Q: What does ωB97M-V/SMD//B3LYP-D4 give for the third transition state in the aqueous cleavage of the Ge-Ge bond of Ge(OGeH3)2(GeH3)-GeH3 (a cluster model of germanium under its native oxide) by OH⁻ (3 further explicit waters, etchant at 1 mol/L, associative path; at this point: H transfer)?
A: The IAO atomic charge at the Ge centre is 1.30 e and the charge of the departing Ge atom in the intrinsic atomic orbital basis is -0.07 e.

Q: What does ωB97M-V/SMD//B3LYP-D4 give for the first intermediate in the aqueous oxidation of the Ge-Ge bond of Ge(OH)F2-GeH3 (a cluster model of germanium) by H2O2 (3 further explicit waters, etchant at 1 mol/L, multistep oxidation; at this point: with the bond broken and nothing in its place)?
A: The IAO atomic charge at the Ge centre is 0.95 e and the charge of the departing Ge atom in the intrinsic atomic orbital basis is 0.83 e.

Q: What does ωB97M-V/SMD//B3LYP-D4 give for the third transition state in the aqueous cleavage of the Ge-Si bond of Ge(OH)-Si at a corner of a ten-atom cage cut from silicon and capped with H, as on a (111) face, with Si elsewhere (a cluster model of SiGe) by OH⁻ (3 further explicit waters, etchant at 1 mol/L, associative path; at this point: H transfer)?
A: The IAO atomic charge at the Ge centre is 0.86 e and the charge of the departing Si atom in the intrinsic atomic orbital basis is -0.03 e.

Task: estimate the ωB97M-V/SMD//B3LYP-D4 result for the fourth transition state in the aqueous oxidation of the Ge-Si bond of Ge(SiH3)F2-SiH3 (a cluster model of SiGe) by HO2⁻ (3 further explicit waters, etchant at 1 mol/L, multistep oxidation; at this point: Ge-O forms and O-O breaks).
Answer: IAO atomic charge at the Ge centre 0.59 e, charge of the departing Si atom in the intrinsic atomic orbital basis 1.03 e and Wiberg bond index of the forming Ge–O bond 0.19